First-principles data

With AM05, we obtain for a (10$\bar{1}$0) slab of La$_{3}$Pt$_{2}$In$_{3}$ [P$\bar{6}$2m] (20.2 Å thick) a work function of 2.37 eV.
Calculations on a thin film exposing the (10$\bar{1}$0) face of Sc$_{3}$RhAl$_{3}$Sn$_{2}$ (ca. 12 Å thick, in the ordered crystal's own setting) with hybrid DFT (HSE06) yield a work function of 3.74 eV.
With GAM, we obtain for a (101) slab of Nb$_{8}$Ru [I4/mmm] (12.3 Å thick) a work function of 3.54 eV.
With DFT (r2SCAN), we obtain for a neutral vacancy on the Bi sublattice in a sheet of Bi$_{2}$Sb$_{2}$S$_{3}$Te$_{3}$ (20 atoms per supercell) (remark: doubtful) a work function of 5.51 eV.
Calculations on the (100) surface of HfPt8 [I4/mmm] (8.4 Å film) with DFT (r2SCAN) yield a work function of 5.31 eV.
Calculations on the (001) surface of IrPt8 [I4/mmm] (5.8 Å film) with DFT (r2SCAN) yield a work function of 5.74 eV.
With DFT (r2SCAN), we obtain for a (100) slab of Mg$_{2}$InBi [Pmmn] (10.6 Å thick) (remark: doubtful: the cells may differ in a second way, such as a distortion that only some of them made, so their differences needn't come from the stated change) a work function of 3.67 eV.
With DFT (r2SCAN), we obtain for the (010) surface of CrRh2 [Cmcm] (6.8 Å film) a work function of 4.97 eV.
With DFT-PBEsol, we obtain for a (100) slab of ZrCo$_{2}$As$_{2}$ [P4/nmm] (5.9 Å thick) a work function of 4.50 eV.
Calculations on a (11$\bar{2}$0) slab of Y$_{2}$Ni$_{2}$Te [P$\bar{6}$m2] (6.0 Å thick) with DFT-PBEsol yield a work function of 3.76 eV.
With DFT-PBEsol, we obtain for a (010) slab of CdSn$_{5}$Se$_{6}$ [C2/m] (6.3 Å thick) a work function of 4.41 eV.
Calculations on a (10$\bar{1}$0) slab of kotulskite (PdTe) (10.8 Å thick) with hybrid DFT (HSE06) yield a work function of 4.93 eV.
Calculations on a (10$\bar{1}$0) slab of Fe$_{6}$Co$_{5}$Ni [P$\bar{3}$m1] (3.4 Å thick) with hybrid DFT (HSE06) yield a work function of 4.04 eV.
With DFT (r2SCAN), we obtain for a (0001) slab of Fe$_{2}$Ir$_{3}$ [R$\bar{3}$m] (10.6 Å thick) a work function of 5.24 eV.
Calculations on a (100) slab of SrLaSi$_{4}$ [I$\bar{4}$m2] (4.4 Å thick) with r²SCAN+SOC yield a work function of 3.00 eV.
With hybrid DFT (HSE06), we obtain for the (111) surface of UAl3 [Pm-3m] (4.9 Å film) (remark: not the ground state) a work function of 3.65 eV.
With r²SCAN+rVV10, we obtain for a (10$\bar{1}$0) slab of WRu$_{5}$ [P$\bar{6}$2m] (8.2 Å thick) a work function of 4.49 eV.
With DFT (r2SCAN), we obtain for a thin film exposing the (0001) face of Co (thickness of about 15 Å, with substitution of the outermost Co by Ni) a work function of 4.95 eV.
With AM05, we obtain for a thin film exposing the (001) face of In$_{6}$GaBi$_{2}$ (ca. 8 Å thick, in the ordered crystal's own setting) a work function of 3.52 eV.
With BEEF-vdW, we obtain for the (001) surface of Sr5Sn2 [C2/c] (12.6 Å film) a work function of 3.21 eV.
With hybrid DFT (HSE06), we obtain for a (11$\bar{2}$0) slab of V$_{4}$C$_{2}$PS [P$\bar{6}$m2] (6.1 Å thick) a work function of 5.06 eV.
Calculations on a (100) slab of CaCu$_{2}$Al$_{2}$ [P4/nmm] (8.3 Å thick) with hybrid DFT (HSE06) yield a work function of 3.81 eV.
With DFT (r2SCAN), we obtain for the (11-20) surface of TiTaAlN [P-6m2] (7.5 Å film) a work function of 3.50 eV.
With DFT-PBEsol, we obtain for a (001) slab of Rb$_{2}$CoF$_{4}$ [I4/mmm] (13.7 Å thick) a work function of 2.39 eV.